periclase (MgO), Ga at the Mg position, charge 0, spin 1/2, about Oh symmetry, nucleus: Mg with 6 O at 2.06 to 2.11 Å, 4.24 Å from the atom with the most spin, mean of 6 alike
functional: PBEsol on HSE06 geometries
remark: this charge is never the stable one; the isotropic part lacks core polarization
isotropic ²⁵Mg hyperfine coupling a: -8.70 MHz
axial ²⁵Mg hyperfine coupling b (A∥ = a + 2b): -0.27 MHz

4H-SiC in P63mc, B on Si's site next to Mg on Si's site, 4H polytype, charge -1, spin 1, on the quasi-cubic site of Si and the quasi-cubic site of Si, about C1 symmetry, nucleus: Mg with 4 C at 2.08 to 2.16 Å, part of the defect, 2.16 Å from the atom with the most spin
functional: r2SCAN on HSE06 geometries
remark: the ground state is unsure; the isotropic part lacks core polarization
isotropic ²⁵Mg hyperfine coupling a: 1.25 MHz
axial ²⁵Mg hyperfine coupling b (A∥ = a + 2b): 1.65 MHz